Simulation summary

## cubic Sc2O3 (Ia-3), vacancy of O next to a vacancy of Sc, charge -1, on the Sc site with 6 O at 2.08 to 2.16 Å, atom: Sc with 5 O at 1.97 to 2.13 Å, 2.3 Å from the defect
PBEsol ΔSCF on r2SCAN geometries results
remark: such values missed their lab check, which had only other elements
Sc 2p core-level shift relative to the same site in the perfect crystal: -0.38 eV
Sc 2p XPS chemical shift vs. the mean of all scandium sites in the defect-free crystal: -0.41 eV